DFT results

[r2SCAN] In-La codoped zincblende AlN with 12.5% and 12.5% of the cations replaced, respectively, zero pressure, one Al₃₆In₆La₆N₄₈ SQS (remark: not checked against measurements): energy difference from the wurtzite phase, E − E_wurtzite = 49.3 meV per formula unit
[r2SCAN molecular dynamics] fluorinated bixbyite In₂O₃(111) bearing 3.4 F per nm² in bridging sites, recoil ejection of F from the surface, kick 50° from the outward normal at a random open azimuth to the outermost F, which has 2 F-In bonds to the surface, 1.78 nm² cell at 0 K (remark: not checked against measurements): estimated residual outward kinetic energy of F after escape, for a recoil energy of 9.617 eV = 0.15 eV, estimated residual outward kinetic energy of F after escape, for a recoil energy of 10.58 eV = 0.49 eV, estimated residual outward kinetic energy of F after escape, for a recoil energy of 11.78 eV = 0.98 eV
[DD-RSH-CAM] lead zirconate titanate 50/50 in R3m, rhombohedral, Gd_Zr center (remark: this charge state isn't settled): d_NN(Gd–O) at q = +3 = 2.22 angstrom, off-centre displacement of the Gd atom at charge +3 = 0.16 angstrom, d_NN(Gd–O) at q = +2 = 2.12 angstrom, off-centre displacement of the Gd atom at charge +2 = 0.37 angstrom, d_NN(Gd–O) at q = -1 = 2.15 angstrom, off-centre displacement of the Gd atom at charge -1 = 0.19 angstrom
[LC-ωPBE-D3(BJ)/SMD//B3LYP-D4] the aqueous cleavage of the Si-O bond of Si(OH)2F-OH by water (helped by H3PO4), 3 further explicit waters, etchant at 1 mol/L, associative path (remark: this method missed its lab check; the change with temperature is unreliable): log₁₀(k_TST/s⁻¹) per bond (80 °C, [etchant] = 1 M) = 2.7, log₁₀(k_TST/s⁻¹) per bond (160 °C, [etchant] = 1 M) = 2.4
[r2SCAN ΔSCF on r2SCAN+rVV10 geometries] bare Ir(111), N atom (in C8H24N4Ta; bonded to 2 C and Ta; one of 2 alike) of the adsorbed product of the step Ta(NMe2)5 → Ta(NMe2)4* + NMe2*, coverage 0.98 per nm² (remark: its lab check passed, but had no case like this; the product may have lower forms; a charge-transfer final state, so the main line may lie higher): N 1s binding energy (referenced to the Fermi level, calibrated to one measured line) = 397.89 eV
[DD-PBE0 on HSE06 geometries] baddeleyite (zirconium oxide), Si_Zr–La_Zr, charge 0, spin 1/2, about C1 symmetry, nucleus: Zr with 7 O at 2.06 to 2.28 Å, 2.19 Å from the atom with the most spin (remark: a lower, rearranged state exists; the isotropic part is numerically unsure by about 3 MHz; the isotropic part lacks core polarization): ⁹¹Zr isotropic hyperfine coupling constant = 6.56 MHz
[r2SCAN+rVV10] Ge(110) with a single hydrogen atom chemisorbed on each first-layer germanium atom, etch step (*Ge)(*GeH)Ge(OH)2 + H2O(g) + H2O(g) → (*Ge)Ge(OH)3 + *GeH2 + H2O(g) (H2O breaking the Ge-Ge chain bond, with a second H2O as the proton's relay; once the site has reacted with 1 H2O), periodic slab with a lateral area of 1.36 nm² (remark: this method missed its lab check on barriers; a higher saddle may lie on the way; the saddle covers only a later part of the step): activation energy E_a with respect to the adsorbed reactant state = 1.84 eV, TS energy relative to isolated reactants = 0.82 eV
[r2SCAN] a Si dangling bond (backed by three O) with added SH near the interface of SiO2 on Si(110), 4.3 Å into the amorphous SiO2 from interface 2 (remark: one site in one model; this method missed its lab check): S–H bond length in charge state 0 = 1.346 angstrom, ω_e of the S-H stretch, charge state 0 = 2665 cm^-1, anharmonic S-H stretch vibration wavenumber, q = 0 = 2572 cm^-1, harmonic S–D stretching frequency, charge state 0 = 1914 cm^-1, anharmonic S–D stretching-mode wavenumber (q = 0) = 1865 cm^-1
[r2SCAN+rVV10 on r2SCAN geometries] initially bare amorphous HfO₂, with O replaced by 2 F at 0.8 per nm², recoil ejection of HfF from the surface, outward kick normal to the surface on all of HfF including shared ligands, 5 Hf-O and 1 F-Hf bonds to the surface, Hf 1.08 Å below the highest atom, A = 1.19 nm², T = 0 K (remark: not checked against measurements; a learned potential made the glass): rigid separation energy of neutral HfF from the surface (no atoms relaxed) = 20.99 eV
[r2SCAN on r2SCAN+rVV10 geometries] clean (101̄0)-oriented GaN surface, adsorbed product of the step WF6 → WF5* + F*, adsorbate coverage of 1.01 per nm² (remark: the product may have lower forms): ΔE_vac relative to the adsorbate-free surface = 1.09 eV
[RPBE-D3//r2SCAN+rVV10] hexafluorobutadiene adsorbed on bare bixbyite Y2O3(111), coverage 0.52 per nm², reacted: split into 2 × F (on Y) and C4F4 (on O and Y), 2 C-F bonds opened (remark: not checked against measurements; other products may be lower): energy of reactive adsorption from the gas phase, negative for exothermic adsorption = -5.64 eV
[rev-vdW-DF2 with HSE06 band edges] Zn₄SeS₃ in P4̄3m, cubic, Br_S center, chemically ordered alloy, elemental reservoirs (Δμ_i = 0 for all species) (remark: not checked against measurements): defect formation enthalpy with the Fermi energy at midgap = 0.63 eV, equilibrium charge state for a mid-gap Fermi level = 1 e
[LC-ωPBE-D3(BJ)/SMD//B3LYP-D4] cleavage of the Si–O bond by H₃PO₄ in water for the Si(OH)₃-OSi(OH)₃ cluster model of SiO₂, 1 extra explicit H2O, 1 M etchant, associative mechanism (remark: this method missed its lab check): ΔG‡(25 °C, largest rise from reactants or any earlier minimum) = 74.8 kJ/mol, log₁₀(k_TST/s⁻¹) per bond (25 °C, [etchant] = 1 M) = -0.3
[rev-vdW-DF2] otherwise hydrogen-terminated Si(111) surface, band of the Si-Si stretch of SiH3 bonded to Si (mixed with the Si-Si stretch of SiH2 bonded to two Si; motion of the slab's own bonds; one mode per cell) at the reacting site after the step Si2H6(g) → Si2H5* + H* (at two neighbouring top atoms (bare Si and bare Si)), lateral cell size 1.2 nm² (remark: not checked against measurements; the product may have lower forms; less sure, as it couples to atoms that were held): absolute IR intensity A per cell (E-field perpendicular to the surface) = 0.5 km/mol
[HSE06 ΔSCF on r2SCAN+rVV10 geometries] bare GaAs(110), O atom (bonded to Ga and As of the surface; accepting an H bond from O) of reacted H2O2 (split into H2O (on Ga) and O (on As and Ga)), coverage 0.74 per nm² (remark: its lab check passed, but had no case like this; other products may be lower): O 1s BE (vs. E_vac of the adsorbate-free surface, one-point calibration to experiment) = 535.08 eV
[PBEsol] sinoite (disilicon dinitride oxide), Coᵢ center, lowest-energy structure on the migration pathway (remark: a rival form or path lies close; not checked against measurements): Ω_rel at q = 0 = -4.2 Å3
[PBEsol ΔSCF on r2SCAN+rVV10 geometries] Si0.5Ge0.5(100), with OH on each dimer's Si and H on its Ge, on alternate sides of the row, N atom (bonded to 2 C and Hf; one of 3 alike) of intact adsorbed Hf(NMe2)4, coverage 0.82 per nm² (remark: its lab check passed, but had no case like this; one random arrangement of the alloy; at best metastable, as a reacted form is lower): N 1s BE (vs. E_vac of the adsorbate-free surface, one-point calibration to experiment) = 402.51 eV
[HSE06-D3(BJ)//r2SCAN+rVV10 with a ωB97M-V cluster correction] amorphous SiO₂ surface bearing 1.4 free OH groups per square nanometer, etch step (*O)2Si(OH)2 + H2O(g) + H2O(g) → (*O)Si(OH)3 + *OH + H2O(g) (H2O breaking the Si-O back bond, with a second H2O as the proton's relay; once the site has reacted with 1 H2O), initial d(Si-O) = 1.61, 1.62, 1.63, 1.63 Å at the reacting Si, 1.63 Å bond broken, cell area 1.45 nm² (remark: r2SCAN+rVV10 missed its lab check on barriers; a better way to the gas may need less; one patch of a glass that a learned potential made; one site of one small amorphous model; the barrier may be largely the molecule's release from another site; the surface is metastable, as it has a lower form): overall E_a (max. rise from any state to a later one, incl. desorption) = 1.07 eV
[r2SCAN+rVV10] clean Rh(111), band of the symmetric In-C stretch of CH3 bonded to In (one mode per cell) at the reacting site after the step InMe3 → InMe2* + Me*, lateral cell size 1.0 nm² (remark: the product may have lower forms): avg. bond length (stretching bonds) = 2.199 angstrom, Cartesian IFC between the bonded atoms in the bond direction = 7.0 eV/Å²
[HSE06 on r2SCAN geometries] amorphous In-Zn-O with In:Zn = 1:3, In atom (bonded to 6 O; to 5 O without the defect; 3.40 Å from the defect) at an O vacancy (charge +2; the missing O was bonded to 4 Zn; nearest metals Zn at 1.5 Å, Zn at 1.9 Å, Zn at 2.8 Å, Zn at 2.9 Å and Zn at 3.0 Å) (remark: such values missed their lab check, which had only other elements; a learned potential made the glass; includes a lasting rearrangement of the glass): indium-115 quadrupolar coupling C_Q = -231 MHz
[TASK on r2SCAN geometries] GaAs (F-43m) with Sn replacing 3.12% of the As atoms (6.9×10²⁰ cm⁻³), periodic dopants in the neutral charge state, lattice vectors of the r2SCAN-relaxed undoped host, spin-orbit effects omitted (remark: not checked against measurements): VBM position above E_F in the charged, jellium-compensated undoped cell with the same hole count = 0.235 eV
[r2SCAN-D4//ωB97X-D3(BJ)] gas-phase ligand exchange NbH3Cp2 + Zn(C2H5)2 → NbH2(C2H5)Cp2 + ZnH(C2H5) (remark: not checked against measurements): ΔH of reaction at 298 K = 48.1 kJ/mol
[HSE06] Zn_Al point defect close to the interface of amorphous Al₂O₃ on amorphous InGa₃Zn₂O₈, 0.7 Å deep in the a-Al₂O₃ layer measured from interface 1, bonded to 6 O (remark: one site in one model; this method missed its lab check): isotropic 17O hyperfine splitting constant of the atom bearing the most spin density, in the 0 charge state = -40.1 MHz
[HISS] an In vacancy near the interface of pseudomorphic In0.5Ga0.5As on InP(001), 0.8 Å into the InP from interface 1, at a site bonded to 2 As + 2 P (remark: one site in one model; the defect moves or rebonds away from this site; not converged with the cell's size; a broken-symmetry spin state; the same calculation in HSE06 missed its lab check): disproportionation energy U_eff for 2 D^q → D^(q+1) + D^(q−1), q = 0 = -0.47 eV